Simulation summary

At the LAK on r2SCAN geometries level, an O atom (bonded to 2 In and 2 Zn; 2.94 Å from the defect) at an O vacancy (charge 0; the missing O was bonded to 1 In, 1 Ga and 1 Zn; nearest metals In at 1.8 Å, Zn at 1.9 Å, Ga at 2.3 Å, In at 2.9 Å and In at 3.5 Å) in a-InGaZnO₄ (remark: such values missed their lab check; a learned potential made the glass) shows a NQCC C_Q for ¹⁷O of -2.55 MHz.